Computed values

r²SCAN predicts that AgIn (Pmmn) has a field gradient Vzz (Ag) of -1.59 ×10²¹ V/m², a field gradient's asymmetry (Ag) of 0.65, a field gradient Vzz (In) of -7.63 ×10²¹ V/m², a field gradient's asymmetry (In) of 0.40, a quadrupole coupling size (In) of 143 MHz and a highest NQR line (In) of 23.4 MHz.

r2SCAN+rVV10 gives C12H16AgBF4N4O2 (P-4) a field gradient Vzz (Ag) of -4.05 ×10²¹ V/m², a field gradient's asymmetry (Ag) of 0.00, a field gradient Vzz (B) of 0.00 ×10²¹ V/m², a field gradient Vzz (O) of -19.1 ×10²¹ V/m², a field gradient's asymmetry (O) of 0.82 and a quadrupole coupling size (O) of 11.9 MHz.